Simulation summary

HSE06 gives TiMnPd6 (P4/mmm) a calculated E_g of 0.00 eV.
OFR2 gives Ni2Co3Ru5 (Amm2) (Amm2 ordered phase, 40% dissimilar pairs) (remark: doubtful: it includes the strain energy of another functional's geometry) an energy per atom referenced to the Amm2-ordered phase with 60% unlike pairs of 2.774 meV/atom.
HSE06 predicts that ordered Mg0.25Hg0.75Te (P-43m) has a volume per atom of 34.9 Å^3/atom.
LDA gives a two-dimensional structure of ScGeBiTe4 (in-plane strain: +1%, biaxial) a harmonic mean of the directional hole effective masses of 0.522 m0.
PBE0 predicts that PbGe2Cl6 (C2/m) has a calculated E_g of 4.36 eV.
PBEsol gives MoIrSi (Pnma) an average DOS within approximately ±0.4 eV of the Fermi level of 0.709 states/eV per atom, a Voigt–Reuss–Hill shear modulus of 114.8 GPa, a VRH Young's modulus of 303.4 GPa, a polycrystalline Poisson's ratio ν (Hill average) of 0.322, a longitudinal wave velocity of the polycrystalline aggregate of 5.897 km/s and a transverse sound velocity v_t of the polycrystalline aggregate of 3.025 km/s.
MACE-MPA-0 (machine-learned potential) predicts that Ba3Sr3Ir3Al2Ga (Cm) (-1.6% uniaxial strain along [010]) has an energy relative to the unstrained structure of 0.908 meV/atom and an applied uniaxial stress (σ > 0 for tension) of -0.509 GPa.
r²SCAN predicts that Ga3Sb4BN8 (P3m1) has a D_calc of 5.696 g cm⁻³, an average nearest-neighbor distance ⟨d_NN⟩ of 1.955 Å, a lattice constant a of 3.169 Å, a lattice parameter c of 27.46 Å and an average distance from the Sb site to its 4 nearest neighbors of 2.366 Å.
SevenNet-0 (machine-learned potential) predicts that VMn3Se6 (R-3) (-1.6% equibiaxial strain in (0001)) has an energy relative to the unstrained structure of 2.594 meV/atom and a mean in-plane normal stress in the tension-positive convention of -1.216 GPa.
PBEsol predicts that Hg6S2SeTe3 (P3m1) has a volume per atom of 30.6 Å^3/atom.
r²SCAN+D3(BJ) predicts that CH3N3O2Se (P-1) (+0.8% equibiaxial strain in (010)) (remark: doubtful) has an electron effective mass of 3.41 m0.
HISS predicts that LiAgIn2Se4 (I-4) has a min. optical phonon freq. at Γ (imag. as negative) of 46.91 cm-1.
BEEF-vdW gives NdS3 (Cmcm) an average DOS within approximately ±0.2 eV of the Fermi level of 0.308 states/eV per atom, a spin polarization near E_F of 40.87 % and a maximum local spin moment of 2.883 Bohr magnetons.
r²SCAN predicts that Mg2BO3F (R-3c) has an E_f of -3.00 eV per atom.
PBEsol predicts that AlCo2Cu5 (C2/m) has an E_f of 0.02 eV per atom.
MACE-MPA-0 (machine-learned potential) predicts that La2Cu2S5 (P4_2/m) has a B_0 of 69 GPa.